First-principles data

We ran r2SCAN+rVV10 on RuGa₂Br₈ [C2/m] and found that its effective mass of electrons is 1.30 m₀.
When Mg3PN [P4/mbm] is calculated with r2SCAN meta-GGA, the effective mass of electrons is 0.33 m₀.
When VFeCl₆ [C2/c] is calculated with r2SCAN+U+rVV10, the effective mass of electrons is 7.00 m₀.
We ran r2SCAN meta-GGA on CaPdO3 [Pnma] and found that its effective mass of electrons is 2.00 m₀.